Simulation summary

* 0.7 nm⁻² HF adsorbed on β-Si$_{3}$N$_{4}$(0001) with 6.0 nm⁻² NH$_{2}$ and 6.0 nm⁻² NH, 1.50 nm² cell: r2SCAN+rVV10 (remark: from a provisional projection) mean F-Si ICOHP for added fluorine bonded to 1 Si -8.48 eV, mean F-Si bond order (ICOBI) for added F bonded to 1 Si 0.61